{"compound": "an extra Rh atom in amorphous W2N", "system": "relaxed from the largest voids, mean over sites", "method": "RPBE on r2SCAN geometries", "remark": "the same calculation in r2SCAN missed its lab check; a learned potential made the glass; the glass settled further at some sites; an estimate, as the glass settled further at some sites; single hops understate the barrier to diffusion", "solution energy at the easiest hop's saddle against bulk Rh [eV]": 1.70}
{"compound": "niobium phosphide (NbP)", "space_group": "I41md", "system": "isolated 0.66 nm thick (112) slab, thickness: 6 atomic layers, non-equivalent faces, top termination: Nb, top-side adsorbate: N (ordered, 3.4 atoms/nm²), T = 300 K, J ∥ [11-1]", "method": "DFT-r2SCAN", "remark": "not checked against measurements; magnetic here, unlike the bulk, perhaps spuriously; functionals differ widely on its moments", "Sharvin conductance per unit width [G₀/nm]": 1.95, "ballistic conductance normalised to cross-sectional area [×10¹⁵ S/m²]": 0.230, "ballistic conductance per unit area normalised by its bulk value": 6.50, "CRTA conductivity divided by the bulk value at identical τ": 3.62, "fraction of the ballistic conductance carried by the more conductive spin channel [%]": 57, "ballistic conductance normalised by that of the bare film for the same transport direction": 1.51}
{"compound": "CHCCHCHCC adsorbed on Al-terminated D023-ZrAl3(110)", "method": "rev-vdW-DF2", "remark": "this method missed its lab check", "energy of formation from CH4(g) and H2(g) [eV]": 7.71}
{"compound": "a 4-atom In cluster on bare RuAl(110)", "system": "lowest flat-lying form", "method": "DFT-PBEsol", "minimum In-In interatomic distance in the cluster [Å]": 3.10, "shortest distance to a surface Ru atom [Å]": 2.65, "sum of the Bader charges of the cluster atoms [e]": 0.70, "Hirshfeld-partitioned net spin moment on the supported cluster [μB]": 0.0, "E_adh (vs. isolated cluster at its as-adsorbed geometry, positive if bound) [eV]": 8.85}
{"compound": "B on Si's site near the interface of Si4O5N2 on Si(001)", "system": "1.1 Å into the Si from interface 1", "method": "TASK", "remark": "one site in one model; shallow levels aren't counted", "equilibrium trap charge state with E_F at E_v of Si [e]": 1, "defect charge state with the Fermi level at the Si conduction band edge [e]": -1}
{"compound": "uncoated rutile-phase GeO2(110)", "system": "ordered monolayer of the phosphonic acid C10H6F17O3P (R-PO(OH)2 → RPO3H* + H*, R = 1H,1H,2H,2H-perfluorodecyl, H* on a surface anion), Γ = 2.24 molecules nm⁻², 2/cell", "method": "rev-vdW-DF2", "remark": "this kind of calculation missed its lab check; sensitive to the slab's thickness; such changes were mostly too negative; protons moved, so the layer isn't quite the equation's product", "change in work function after coating, taken as the vacuum-level step with band bending neglected [eV]": -0.86}
{"compound": "gallium nitride (GaN)", "system": "Ca_Ga-Fe_Ga, charge 0, spin 2, about Cs symmetry, nucleus: Ca with 4 N at 2.21 to 2.28 Å, part of the defect, 3.15 Å from the atom with the most spin", "method": "r2SCAN on HSE06 geometries", "remark": "the isotropic part lacks core polarization", "⁴³Ca Fermi contact coupling [MHz]": -0.64, "anisotropic ⁴³Ca hyperfine constant b (A∥ = a + 2b) [MHz]": 0.22}
{"compound": "a-InGaZnO (In:Ga:Zn = 4:1:1)", "system": "O atom (bonded to 3 In; 3.15 Å from the defect) at an O vacancy (charge +2; the missing O was bonded to 4 In; nearest metals In at 2.0 Å, In at 2.6 Å, In at 2.6 Å, In at 2.7 Å and In at 3.6 Å)", "method": "HSE06 on r2SCAN geometries", "remark": "such values missed their lab check; a learned potential made the glass; includes a lasting rearrangement of the glass", "nuclear quadrupole coupling constant C_Q of ¹⁷O [MHz]": 5.48}
{"compound": "alpha-quartz O2Si", "system": "S_O-Sn_Si, charge -1, spin 1/2, about C1 symmetry, nucleus: O with 1 Si at 1.59 Å and 1 Sn at 2.01 Å, 2.01 Å from the atom with the most spin", "method": "DFT-HSE06", "isotropic ¹⁷O hyperfine constant A_iso [MHz]": -111, "¹⁷O dipolar hyperfine coupling T (A∥ = a_iso + 2T) [MHz]": -24.6, "C_Q(¹⁷O) [MHz]": 3.79, "η": 0.79, "atomic spin population (Voronoi partitioning) [electrons]": 0.153, "s-orbital spin population in the atom's PAW sphere [electrons]": 0.013}
{"compound": "Ge(100)-(2×1), with one Cl on each dimer atom", "system": "one impact of a neutral 25 eV Ar atom, incident along the normal, aimed at a point 0.1 Å from the highest Ge atom, on a line that passes 0.70 Å from Cl 2.0 Å above the top and 0.10 Å from Ge at the top, slab at 0 K", "method": "r2SCAN molecular dynamics", "remark": "one trajectory, not a mean", "max. Ar depth relative to the highest host atom (positive below, negative above) [Å]": -2.27, "r_min(projectile–Cl) over the trajectory [Å]": 1.66, "r_min(projectile–Ge) over the trajectory [Å]": 2.63, "maximum recoil energy E_r,max of Ge slab atoms [eV]": 2.09, "maximum recoil energy E_r,max of Cl slab atoms [eV]": 16.31}
{"compound": "aniline adsorbed on β-Si3N4(0001) with 6.0 Si-H and 6.0 NH per nm²", "system": "coverage 0.67 × 10¹⁴ cm⁻², molecular state", "method": "r2SCAN+rVV10", "net charge of the adsorbed species by Bader partitioning [e]": 0.04, "shift in the local vacuum level above the surface upon adsorption [eV]": -0.25}
{"compound": "uncoated rutile-phase SnO2(110)", "system": "ordered monolayer of the alcohol C10H5F17O (R-OH → RO* + H*, R = 1H,1H,2H,2H-perfluorodecyl, H* on a surface anion), Γ = 3.11 molecules nm⁻², 2/cell", "method": "optB88-vdW on rev-vdW-DF2 geometries", "remark": "not checked against measurements; sensitive to the slab's thickness", "per-molecule reaction energy ΔE_r (from the uncoated surface and gaseous reactant, ΔE_r < 0 favorable) [eV]": -2.87}